Simulation summary

Within r2SCAN+rVV10, InGaPSb (R3m) (ε = +3.6% along [0001], all other strain components zero) is found to have a density of states within about 0.2 eV of the Fermi level of 0.071 states/eV per atom, an energy relative to the unstrained cell of 12.82 meV/atom and a uniaxial stress, positive in tension of 4.049 GPa. MgZn2Sb2 (P-3m1) was studied in hybrid DFT (HSE06), where its density of states within about 0.2 eV of the Fermi level equals 0.085 states/eV per atom.